{"formula": "HfPbO₄", "sg": "I4₁md", "xc": "r2SCAN", "remark": "doubtful: the cell and its end members may not have kept one structure", "ΔE_mix vs. P42/mnm PbO₂ and P42/mnm HfO₂ [meV atom⁻¹]": 33.22}